DFT results

Experimentally, MgV2O6 (C2/m) has a formation enthalpy of -2202 kJ/mol (298 K). When brannerite-type MgV2O6 is calculated with r2SCAN, the E_f is -2.66 eV/atom.
When 3R-CuRhO2 is calculated with r²SCAN+U, the K_0 is 180 GPa.
When a β1-Cu3Al(111) slab (Fm-3m, no. 225) is calculated with r2SCAN, the γ_surf is 1.84 J/m².
When ordered CdIn1.5Al0.5GeP4 (P-4, no. 81) is calculated with HSE06, the magnetization M is 0.00 μB per atom.
When a LiTi2Te4(0001) slab (P-3m1, no. 164) is calculated with r²SCAN+rVV10, the work function is 4.99 eV.
When Ag2NiSnO4 (P2/m, no. 10) is calculated with r²SCAN+U, the K_0 is 136 GPa.
When Nb2Se9 (P-1, no. 2) is calculated with r²SCAN+rVV10, the modulus of rigidity (G) is 12 GPa and the tensile modulus is 30 GPa.
We ran LDA on a BaAgP3(10-11) slab (R-3m, no. 166) (remark: perhaps lowered by a distortion) and found that its γ_surf is 0.37 J/m².
We ran HSE06+D3 on YIrSeS2 (Pnma, no. 62) and found that its cell volume per atom is 18.1 Å3/atom.
When AuSbTe (P212121, no. 19) is calculated with r²SCAN+rVV10, the lattice thermal conductivity along the a axis at 300 K from the Boltzmann transport equation with r2SCAN is 1.88 W/m·K, the κ_L along b at 300 K (r2SCAN, phonon BTE) is 2.35 W/m·K, the phonon thermal conductivity along the c axis at 300 K from r2SCAN Boltzmann transport calculations is 0.36 W/m·K, the cutoff MFP giving half of the total lattice thermal conductivity at 300 K by the BTE with the r2SCAN meta-GGA is 20.0 nm, the κ_L (avg., isotopically pure, 300 K, r2SCAN-BTE) is 1.54 W/m·K and the Γ_4ph/Γ_total of heat-carrying phonons at 300 K (r2SCAN, BTE) is 23.8 %.
We ran r²SCAN with the coupling to phonons on LiSc2O3 (I4/mmm, no. 139) (spin-orbit: if heavy) and found that its linear specific heat coefficient γ_el (r2SCAN, incl. any SOC correction) is 4.65 mJ/(mol K²).
When HgZn2Be7Te10 (C2, no. 5) is calculated with r²SCAN+rVV10, the E_f is -0.42 eV/atom.
We ran r²SCAN+rVV10 on RbKZrTe3 (C2/m) and found that its modulus of rigidity (G) is 16 GPa and its tensile modulus is 40 GPa.
We ran r2SCAN on a Fe3Pt(211) slab (Pm-3n, no. 223) and found that its γ_surf is 2.29 J/m².
When ordered Ge0.125Si0.875C (P-4m2, no. 115) is calculated with r2SCAN, the K_0 is 223 GPa.
When InS (Pnnm) is measured, the density is 5.18 g/cm³. We ran r²SCAN+rVV10 on InS (R3m, no. 160) and found that its density is 4.63 g/cc, its E_compound − E_competing phases is 14 meV/atom and its E_coh is 3.55 eV/atom.
When TiO(SeO3) (Pc, no. 7) is calculated with r²SCAN+rVV10, the modulus of rigidity (G) is 34 GPa and the tensile modulus is 83 GPa.
We ran PBEsol on CoBeB3 (Pmn21, no. 31) and found that its magnetization M is 0.00 μB per atom.
When NaAg2Be4Al3O10 (R-3m, no. 166) is calculated with HSE06, the calculated E_g is 3.61 eV.
When Cs3AlSb2 (P21/c, no. 14) is calculated with r²SCAN+rVV10, the magnetization M is 0.00 μB per atom.
When a Ni4GeTe2(0001) slab (R-3m, no. 166) (treated as non-magnetic) is calculated with PBEsol, the γ_surf is 0.15 J/m².
When hexagonal GaP (temperature: 300, bands: hse06, carriers: holes, doping: 19) is calculated with strained cells' stresses (r²SCAN), the longitudinal modulus used as AMSET input is 164 GPa.
We ran r²SCAN+rVV10 on InAlSe3 (Cm, no. 8) and found that its K_0 is 32 GPa.
When Sc2AsTe (R-3m, no. 166) is calculated with the Boltzmann equation for a metal (r²SCAN, scaled by Ziman's formula, with PBEsol's spin-orbit correction), the electrical resistivity due to phonon scattering at 77 K in the Ziman approximation, using r2SCAN with any correction for spin-orbit interaction is 3.23 μΩ cm.
We ran HSE06 on AgAs2 (P21/c, no. 14) and found that its E_f is 0.01 eV/atom.
We ran HSE06 on TlPbCuSiO4 (P-1, no. 2) and found that its κ_lat (a axis, 300 K, HSE06 BTE) is 0.44 W/m·K, its κ_lat along the b axis at 300 K from the phonon Boltzmann equation in HSE06 is 0.45 W/m·K, its κ_L,c (300 K, BTE, HSE06) is 0.36 W/m·K, its MFP below which phonons contribute 50% of κ_lat at 300 K (HSE06, BTE) is 4.8 nm, its average isotopically pure lattice thermal conductivity at 300 K (BTE, HSE06) is 0.43 W/m·K and its τ_4ph⁻¹/τ_tot⁻¹ for heat-carrying phonons at T = 300 K (HSE06, Boltzmann equation) is 37.2 %.
When KY2CuO4 (P-3m1, no. 164) is calculated with r2SCAN, the wavenumber of the strongest IR band is 281 cm^-1, the I_IR of the most intense line is 3144 km/mol per formula unit, the total integrated infrared absorption intensity per unit volume is 38.43 km/mol per Å³, the fraction of the total IR intensity in the strongest line is 65 % and the highest Γ-point phonon frequency without LO–TO splitting is 699 cm^-1.
When a Lu2AsTe(10-12) slab (P63/mmc, no. 194) is calculated with r²SCAN+rVV10, the γ_surf is 1.22 J/m².
When Pd5Cu2In2 (Cmcm) is calculated with r2SCAN, the cell volume per atom is 15.2 Å3/atom.
Experimentally, FeNbO4 (monoclinic, P2/c) has a highest zone-centre phonon of 818 cm⁻¹ (Ag, highest Raman-active mode, Raman spectroscopy). We ran r²SCAN+U on FeNbO4 (P-421m, no. 113) (remark: without LO-TO splitting) and found that its highest Γ-point phonon frequency is 828 cm^-1.
When AlS (P2/m) is calculated with r2SCAN, the K_0 is 26 GPa.
When the (001) surface of Er2HfS5 (C2/m) is calculated with r²SCAN+rVV10 (remark: 4f levels left out), the E_vac − E_VBM is 5.26 eV.